First-principles data

MnRhTe, film with its surfaces parallel to the (110) planes, ~11 Å thick, indexed on the ordered crystal's axes, outermost Mn replaced by Cd
functional: PBEsol
average nearest-neighbor distance: 2.573 Å
geometric thickness (center to center of the outermost atoms): 9.295 Å
nearest-neighbour separation between a substitutional atom and the host film: 2.760 Å